At the TASK level, Au2ZnGa2 (P-3m1) shows a calculated band gap of 0.00 eV.

According to vdW-DF-C09, niobium-site sodium (site 2 of 2) in NbSe₂ (P6₃/mmc, #194) (1 in 12) has an electronic DOS in a window of about ±0.4 eV centered on the Fermi energy of 0.556 states/eV per atom.

According to HSE06 hybrid DFT, the Mg₄IrPdIn₂ (112̄0) surface (P6̄m2, #187) (11.5 Å film) has an electronic DOS in a window of about ±0.2 eV centered on the Fermi energy of 0.482 states/eV per atom.

According to r2SCAN meta-GGA, the Y₃Fe₄Ga₄ (001) surface (I4̄3m, #217) (10.9 Å film) (remark: doubtful) has a work function φ of 4.66 eV.

At the HSE06 hybrid DFT level, In₂AlTe₄ (I4̄2m, #121) shows an electronic DOS in a window of about ±0.4 eV centered on the Fermi energy of 0.265 states/eV per atom.

According to HSE06 hybrid DFT, Pb substituting for Bi (site 1 of 2) in Ca8Bi5S (I-4) (1 in 10) has an electronic DOS in a window of about ±0.4 eV centered on the Fermi energy of 0.289 states/eV per atom.

At the BEEF-vdW level, the ordered Cd₀.₈Zn₀.₂S₀.₈Te₀.₂ (100) surface (I4̄m2, #119) (8.3 Å film) shows an EA of 4.39 eV.

At the DD-PBE0 level, Li2Y2IBr7 (Cm) shows a calculated band gap of 4.74 eV.

At the r2SCAN meta-GGA level, aluminum-site magnesium (next to 8 Al and 4 Ti) in r-TiAl₂ (1 in 16) shows a lattice constant a of 3.965 Å, a c of 24.28 Å, an avg. dopant–NN distance (12 neighbors) of 2.835 Å and a lattice volume change on a per-atom basis of 1.280 %.

At the DFT-LDA level, iodine-site tin in IOF₃ (P2₁2₁2₁, #19) (12.5% Sn) shows a calculated largest gap near EF of 2.451 eV and a calculated energy gap between occupied and unoccupied states of 0.526 eV.

According to MACE-MPA-0 (machine-learned potential), gallium-site hafnium in FeCo₂Ga (Fm3̄m, #225) (1 in 8) has a substitution energy E_sub of 0.42 eV.

According to WC, the Nb₂Ru₃In (110) surface (P4/mmm, #123) (9.0 Å film) has an electronic DOS in a window of about ±0.2 eV centered on the Fermi energy of 0.556 states/eV per atom.